Computed values

Al$_{4}$Cu$_{2}$Ti (R3m, #160) was studied in vdW-DF3-opt2, where its density of states within about 0.4 eV of the Fermi level equals 0.510 states/eV per atom.
Within r²SCAN, sulfur on the carbon site (next to 6 Ti) in NbTi$_{3}$C$_{2}$N$_{2}$ (R3m, #160) (substitution level 1/8) is found to have a density of states within about 0.4 eV of the Fermi level of 0.356 states/eV per atom.